DFT results

- BeO5Zn4 (No. 82): r²SCAN computed band gap 1.93 eV
- NaSb (Cmcm): r2SCAN+rVV10 net moment 0.00 μB/atom
- beta-B4CaO7, gap: G0W0: the Bethe-Salpeter equation (on r2SCAN's bands) binding energy of the lowest singlet exciton by the Bethe-Salpeter equation 1.397 eV, height of the first bright exciton above the lowest singlet 0.000 meV, separation of the lowest singlet from the first that isn't dark 0.000 meV, total oscillator strength of the first bright exciton 0.28 per nm³, best-polarised oscillator strength of the first bright exciton 0.8 per nm³, height of the lowest singlet exciton above the lowest triplet 38.6 meV
- CsZr3RuSb3 (P63/m): r2SCAN+rVV10 (remark: the magnetic order is undecided) largest atomic moment 0.13 μB, magnetisation 0.03 T, size of the spin polarisation at Fermi level 34 %, lead of parallel spins over the best other order 0.0 meV per magnetic atom
- CaPd2Sn (Fm-3m), wavelength: 633, thickness: 10: PBEsol, for the best-conducting or the mean polarisation energy of the lowest plasmon for the best-conducting or the mean polarisation 12.08 eV
- BiHfMg (No. 129): r²SCAN spin polarisation of the current, negative for the minority spin 0.0 %, lowest plasma frequency of any direction 1.01 eV, highest plasma frequency of any direction 3.69 eV, resistivity times mean free path 32.2 10⁻¹⁶ Ω m², resistivity times mean free path, along the best axis 22.4 10⁻¹⁶ Ω m², resistivity times mean free path, along the worst axis 278.0 10⁻¹⁶ Ω m²
- AgFSrTe (No. 129): HSE06 computed least direct gap 2.29 eV
- RaBaI2F2 (P4mm): HSE06 computed least direct gap 5.15 eV